At the vdW-DF level, Pb4Se7Sn3 in R-3m (+2% biaxial strain parallel to (0001)) shows an energy relative to the unstrained cell of 5.588 meV/atom and a mean in-plane stress, positive in tension of 1.318 GPa.

At the CHGNet 0.3.0 (machine-learned potential) level, ordered Ba0.5Sr0.5TiO3 in P4/mmm (+2.4% biaxial strain parallel to (100)) shows an energy relative to the unstrained cell of 12.08 meV/atom and a mean in-plane stress, positive in tension of 6.201 GPa.

According to PBEsol, CuFe in P-6m2 (-3% biaxial strain in the (10-10) plane, other dimensions held) (remark: doubtful) has an energy relative to the unstrained cell of 27.09 meV/atom.

At the PBEsol level, GaIn2O6Sc in R3 ([11-20]–[0001] shear strain: +1.8%) shows an energy relative to the unstrained cell of 0.806 meV/atom and a shear stress of 1.212 GPa.

According to PBE, ordered Na0.5Li0.5NbO3 in R3 (-1.6% biaxial strain parallel to (0001)) has an energy relative to the unstrained cell of 6.211 meV/atom and a mean in-plane stress, positive in tension of -4.807 GPa.

According to GFN1-xTB (tight binding), ordered W0.25Mo0.75S1.25Se0.75 in Pm ([010]–[001] shear strain: +6.75%) (remark: doubtful: it relaxed to a cell whose proportions differ from the given one's by over 8%) has an energy relative to the unstrained cell of 2.116 meV/atom and a shear stress of 0.397 GPa.

At the PET-OMAD-S (machine-learned potential) level, GeSi2N4 in Pm (-1.5% biaxial strain in the (010) plane) shows an energy relative to the unstrained cell of 7.451 meV/atom and a mean in-plane stress, positive in tension of -7.254 GPa.

At the MACE-MPA-0 (machine-learned potential) level, Ag2CuNi3Sn2 in Pmm2 ((001) biaxial strain, ε∥ = +3%, ε⊥ = 0) (remark: doubtful: it relaxed to a cell whose proportions differ from the given one's by over 8%) shows an energy relative to the unstrained cell of 16.03 meV/atom and a mean in-plane stress, positive in tension of 5.158 GPa.